Calculated properties

DFT (PBEsol) run on WMoSi4 [P2], +0.5% biaxial strain in the (100) plane finished: energy relative to the unstrained structure = 1.050 meV per atom, average in-plane normal stress (+ tensile, − compressive) = 2.591 GPa
DFT (r2SCAN) run on Ba4Bi3 [#220], +1.5% isotropic strain within the (111) plane finished: energy relative to the unstrained structure = 2.120 meV per atom, average in-plane normal stress (+ tensile, − compressive) = 0.570 GPa
DFT (PBE) run on Ti2Pt2GeSi [R3m], +1.6% biaxial strain in the (0001) plane, other dimensions held finished: mh* (harmonic average over directions) = 0.691 mₑ, energy relative to the unstrained structure = 9.065 meV per atom, average in-plane normal stress (+ tensile, − compressive) = 5.500 GPa
LAK run on WGeSi [#107], +1.5% isotropic strain within the (001) plane finished: density of states within about 0.2 eV of the Fermi energy = 0.082 states/eV per atom, energy relative to the unstrained structure = 9.283 meV per atom, average in-plane normal stress (+ tensile, − compressive) = 6.790 GPa
AM05+SOC run on TiVCu2 [#25] (remark: doubtful: it includes the strain energy of another functional's geometry) finished: formation energy = 0.15 eV/atom
rev-vdW-DF2 run on MoReS3Se [#25], under uniaxial strain of -1.6% in the [010] direction finished: lattice constant a = 3.168 angstrom, cell parameter along the b axis = 12.30 angstrom, c = 5.540 angstrom, density ρ = 7.037 g cm⁻³, mean NN distance = 2.421 angstrom, shortest Mo nearest-neighbour distance = 2.395 angstrom
Stillinger-Weber (force field) run on HgZn2S3 [#156], +0.5% isotropic strain within the (0001) plane finished: energy relative to the unstrained structure = 0.450 meV per atom, average in-plane normal stress (+ tensile, − compressive) = 0.671 GPa
revPBE run on L12 Pd3Au finished: density of states within about 0.2 eV of the Fermi energy = 1.271 states/eV per atom, Fermi-surface average of vF = 2.815 10⁵ m/s
AM05 run on MnFePtNi5 [#71] finished: density of states within about 0.4 eV of the Fermi energy = 0.869 states/eV per atom, spin polarization near the Fermi level = -15.63 %, maximum spin magnetic moment on a single atom = 3.128 Bohr magnetons
hybrid DFT (HSE06) run on HfSnSe2S2, 2D sheet, uniaxial ΔL/L0 = -0.8% along the in-plane direction orthogonal to a shortest lattice vector finished: computed Eg (direct) = 1.090 eV
DFT (r2SCAN) run on Ti2GaAl [#123], +2.25% isotropic strain within the (001) plane finished: density of states within about 0.2 eV of the Fermi energy = 0.766 states/eV per atom, energy relative to the unstrained structure = 8.576 meV per atom, average in-plane normal stress (+ tensile, − compressive) = 3.956 GPa
DFT (r2SCAN) run on MnSiO3 [#148], lattice parameters set to MnGeO3 values finished: mean NN distance = 1.893 angstrom, mean Si-site bond distance (CN = 6) = 1.852 angstrom